bare Ge(100) in the p(2×2) buckled-dimer reconstruction, surface Ge atom (bonded to 3 Ge, and to Cl of the adsorbate; 0.7 Å below the adsorbate-free surface's top heavy atom) beside intact adsorbed MoO2Cl2, coverage 0.78 per nm² by PBEsol ΔSCF on r2SCAN+rVV10 geometries (remark: its lab check passed, but had no case like this; a 3p hole stands in for the 3d one) → core-level Ge 3d5/2 binding energy (from the vacuum level of the adsorbate-free surface, calibrated to one measured line) 34.13 eV, core-level Ge 3d5/2 binding-energy shift (relative to the substrate's own line) 0.31 eV
uncovered (100) face of Si0.5Ge0.5, reconstructed into asymmetric dimers with primitive (2×2) periodicity, surface Ge atom (bonded to 3 Si, and to Si of the adsorbate; 0.4 Å below the adsorbate-free surface's top heavy atom) beside reacted SiMe2(NMe2)2 (split into C4H12NSi (on Ge and Si) and C2H6N (on Si)), coverage 0.82 per nm² by PBEsol ΔSCF on r2SCAN+rVV10 geometries (remark: its lab check passed, but had no case like this; one random arrangement of the alloy; a 3p hole stands in for the 3d one; other products may be lower) → core-level Ge 3d5/2 binding energy (from the vacuum level of the adsorbate-free surface, calibrated to one measured line) 34.04 eV, core-level Ge 3d5/2 binding-energy shift (relative to the substrate's own line) 0.11 eV